When an In atom (neighbours O at 2.04, 2.07, 2.12, 2.20 and 2.33 Å; nearest metal Zn at 3.24 Å) in InGaZnO4 with an amorphous structure (melt-quench model no. 6, without defects) is calculated with DFT-r2SCAN (remark: not checked against measurements; a learned potential made the glass), the initial-state In 1s binding-energy shift (relative to its element's mean in the defect-free film) is -0.34 eV.